* C₆H₈O₄ (P1): r2SCAN+D3(BJ) (remark: doubtful) mean electron mass 2.57 m_e
* SnHgTl₂S₄ (C2): r²SCAN (remark: doubtful) mean electron mass 0.43 m_e
* Cd₂Pb₃S₅ (R3m): r2SCAN+rVV10 mean electron mass 0.27 m_e
* HgCdBeTe₃ (Cm): TASK mean electron mass 0.14 m_e
* cubic perovskite PbCsBr₃, uniaxial [001] strain of -1.5%: GGA-PBEsol mean electron mass 0.19 m_e
* Ga₄InP₅ (Cm): r²SCAN mean electron mass 0.31 m_e
* SnZr₂Se₆ (C2/m): BEEF-vdW (remark: doubtful) mean electron mass 0.61 m_e
* Cu₂CaSiSe₃Te (Cm), ordered Cm structure with 44% unlike-atom pairs: r²SCAN (remark: doubtful) mean electron mass 0.25 m_e
* Ga₂In₄Se₅S (P3m1), P = 2 GPa: r2SCAN+D3(BJ) mean electron mass 0.13 m_e
* InAl3As2P2 (Pm): r²SCAN (remark: doubtful) mean electron mass 0.33 m_e
* BiLiBa (P6₃/mmc), +5.4% [0001]/[11̄00] shear strain: GLLB-SC (remark: doubtful) mean electron mass 0.35 m_e
* MgPbZnSe3 (P63mc), at 6 GPa: HSE mean electron mass 0.53 m_e
* MoTa₂O₈ (Cmm2): r²SCAN (remark: doubtful) mean electron mass 2.78 m_e
* PbSrCu₂Lu₂S₆ (Amm2), uniaxial [100] strain of +0.75%: HISS (remark: doubtful) mean electron mass 0.59 m_e
* ZnInGaSe2Te2 (C2): GGA-PBEsol (remark: doubtful) mean electron mass 0.11 m_e
* Cs₈SeSTe₂ (P2/m), in the unit cell of Rb₈SeSTe₂: r2SCAN+rVV10 mean electron mass 0.33 m_e
* InBiF₆ (R3̄): GGA-PBEsol (remark: doubtful: it relaxed to a cell whose proportions differ from the given one's by over 8%) mean electron mass 0.69 m_e
* AlScN₂ (Pca2₁): DFT-LDA mean electron mass 0.77 m_e
* Al₃In₃P₂As₄ (P3m1), -0.75% equibiaxial strain in (0001): GGA-PBEsol mean electron mass 0.06 m_e
* ZnCd₃S₂Te₂ (R3m): HISS+SOC mean electron mass 0.16 m_e
* hemusite (MoSnCu₆S₈), P = 6 GPa: HSE mean electron mass 2.18 m_e
* Cu4Cl2IBr (I-4): AM05 mean electron mass 0.18 m_e
* C10H8N2S2 (P21/c): r2SCAN+D3(BJ) mean electron mass 1.68 m_e
* C₇H₈Te (P2₁), in the unit cell of C₇H₈Se: r2SCAN+D3(BJ) (remark: doubtful) mean electron mass 2.28 m_e
* otavite (CdCO₃) (R3̄c): GGA-PBEsol mean electron mass 0.58 m_e
* Na₂H₄InO₄Br (P4/nmm), in the unit cell of Na₂H₄InO₄Cl: DFT-LDA mean electron mass 0.40 m_e
* cubic perovskite AgNiF3 (Pm-3m): HSE mean electron mass 0.48 m_e
* C₇H₁₃ClN₂O₅ (P2₁/c), +3.6% [001]/[010] shear strain: r2SCAN+D3(BJ) mean electron mass 3.75 m_e
* BaNa₄As₂ (R3̄m): r²SCAN mean electron mass 0.13 m_e
* NbScO₄ (Cmmm): HLE16 mean electron mass 0.95 m_e
* AuCa₂O₂Cl (R3̄m): GGA-PBEsol mean electron mass 0.54 m_e
* orthorhombic ZnGeN₂, uniaxial [001] strain of +2%: mBJ mean electron mass 0.24 m_e